Calculated properties

Within ωB97M-V//ωB97X-D3(BJ), gaseous Sn(OH)(dmamp) (name: (1-dimethylamino-2-methyl-2-propoxo)(hydroxo)tin) is found to have a change in the cation's energy on relaxing from the neutral's geometry of -0.51 eV.
the elementary step Al(C2H5)3* → Al(C2H5)2* + C2H5* over the Al/Ni termination of NiAl(110) after deposition of 12.8 Al atoms per nm² (0.94 nm² cell) was studied in RPBE//rev-vdW-DF2 (remark: an adsorbed state may be short-lived; no saddle, as the path falls straight to the products), where its energy of the proposed path's top above the adsorbed reactant equals 0.05 eV.
the gas-phase dissociative electron attachment e⁻ + Htfac → CF3C(OH)CHCO + CH3⁻ (parent molecule: trifluoroacetylacetone (enol)) was studied in PBE0-D3(BJ)//ωB97X-D3(BJ) (remark: not checked against measurements), where its thermochemical threshold energy at 0 K equals 3.90 eV.
Within LC-ωPBE-D3(BJ)/SMD//B3LYP-D4, the aqueous cleavage of the Si-N bond of Si(CH2SiH3)(OH)2-NHSiH3 (a cluster model of SiCN) by HF2⁻ (3 further explicit waters, etchant at 1 mol/L, associative path) (remark: this method missed its lab check; in ωB97M-V/SMD it lies below a neighboring minimum, so is no barrier from that side) is found to have a Gibbs energy of the second transition state relative to the separated reactants (Si-N breaks, 25 °C) of 7.4 kJ/mol.
An arsenic–aluminum divacancy (V_{As}–V_{Al}) in B3 AlAs (charge -2, atom: As with 3 Al at 2.40 to 2.42 Å, 2.2 Å from the defect) was studied in r2SCAN meta-GGA (remark: the vacancy's electrons may be shared out unevenly), where its Bader charge of As (ground state) equals -1.81 e and its change in the Bader charge of As (from the perfect crystal) equals 0.18 e.
O-deficient orthorhombic Pca2_1 HfO2 with uncompensated vacancies on 6.25% of the O sites (stress-free, Hf32O60 cell) was studied in HSE06 on r2SCAN+rVV10 geometries (remark: not checked against measurements), where its theoretical band gap (counting any defect levels) equals 1.44 eV.
Within ωB97M-V/C-PCM//B3LYP-D4 with no outer waters and a literature proton hydration energy, the aqueous equilibrium [Zr(O2)(OH)2(H2O)2] ⇌ [Zr(O2)(OH)3(H2O)]⁻ + H⁺ (ligand, in any protonation state: peroxide) (remark: the same calculation in ωB97M-V/SMD missed its lab check) is found to have a pKa at 25 °C of 5.3.
an extra Al atom in organosilicate glass (SiCOH) with one methyl group to three Si (charge +2, Fermi level at mid-gap, mean over cells' lowest sites) was studied in PBEsol on r2SCAN geometries (remark: not checked against measurements; the glass is a bond-switching model), where its solution energy (against bulk Al) equals 3.31 eV and its solution energy (against a free Al atom) equals -0.50 eV.
Within scalar-relativistic CCSD(T), an isolated system of one neutral beryllium atom and one neutral iron atom (lowest electronic state found, head-on collision, by centre-of-mass energy) (remark: not checked against measurements) is found to have a distance of closest approach (at 3000 eV) of 0.1729 Å.
Within HSE06 hybrid DFT, LiRh3 intermetallic [Imm2] (r2SCAN structure, axes a < c < b) is found to have a ballistic conductance per area (across the (001) plane) of 1.06 ×10¹⁵ S/m², a ballistic conductance per area (across the (100) plane) of 1.39 ×10¹⁵ S/m², a ballistic conductance per area (across the (010) plane) of 0.694 ×10¹⁵ S/m², a ballistic conductance per area (across the (110) plane) of 1.37 ×10¹⁵ S/m², a ballistic conductance per area (across the (101) plane) of 1.31 ×10¹⁵ S/m² and a ballistic conductance per area (across the (011) plane) of 1.03 ×10¹⁵ S/m².
the gas-phase dissociation SiPhCl2⁻ → SiCl2⁻ + Ph was studied in ωB97M-V//ωB97X-D3(BJ) (remark: not checked against measurements), where its dissociation energy at 0 K equals 3.72 eV.
A substitutional hafnium atom (Hf_{C}) in C [Fd-3m] (neutral, 1e20 defects/cm³) was studied in PBEsol (partly with r2SCAN force constants) + T-matrix and Boltzmann transport (remark: the same calculation in r2SCAN missed its lab check; from a small supercell, whose images affect the defect strongly), where its mean phonon-defect scattering rate (4 THz) equals 500 ns⁻¹, its mean phonon-defect scattering rate (6 THz) equals 670 ns⁻¹, its mean phonon-defect scattering rate (8 THz) equals 82 ns⁻¹, its mean phonon-defect scattering rate (12 THz) equals 76 ns⁻¹, its mean phonon-defect scattering rate (16 THz) equals 160 ns⁻¹ and its mean phonon-defect scattering rate (24 THz) equals 150 ns⁻¹.
Within HSE06 hybrid DFT, a-InGaZnO (In:Ga:Zn = 2:2:1) with one O atom replaced by N (mean over sites, Fermi level at the conduction band minimum, against ½N2 and ½O2) (remark: a learned potential made the glass; not checked against measurements, and a related check on crystals missed; a single hole may be bound too weakly) is found to have a formation energy (charge 0) of 4.70 eV.
Within r2SCAN ΔSCF on r2SCAN+rVV10 geometries, a surface O atom (bonded to Si, and to C of the adsorbate; 1.6 Å below the adsorbate-free surface's top heavy atom) beside reacted 3-hexyne (inserted into a surface Si-O bond) on dried amorphous SiO2 surface with strained, exposed Si and a free OH density of 1.4 nm⁻² (coverage 0.69 per nm²) (remark: its lab check passed, but had no case like this; one small patch, and a learned potential made the glass; the surface is metastable, as it has a lower form; other products may be lower) is found to have a core-level O 1s binding energy (from the vacuum level of the adsorbate-free surface, calibrated to one measured line) of 538.18 eV, a core-level O 1s binding-energy shift (relative to the substrate's own line) of 0.01 eV, an initial-state part of the O 1s shift (relative to the substrate's own line) of 0.42 eV and a final-state (screening) part of the O 1s shift (relative to the substrate's own line) of -0.41 eV.
an adatom of S on free-standing monolayer SnS (puckered) was studied in HSE06 hybrid DFT (remark: not checked against measurements), where its formation energy when neutral (from α-S) equals 0.28 eV, its formation energy when neutral (Sn-rich) equals 1.09 eV and its formation energy when neutral (S-rich) equals 0.28 eV.
polar orthorhombic (Pca21) Hf0.5Zr0.5O2 with Lu on 18.8% of the cation sites and compensating vacancies on 4.69% of the O sites (stress-free, one quasi-random Hf13Zr13Lu6O61 cell) was studied in r2SCAN+rVV10 (remark: not checked against measurements; the polar phase is strongly distorted), where its mean optical permittivity equals 4.68.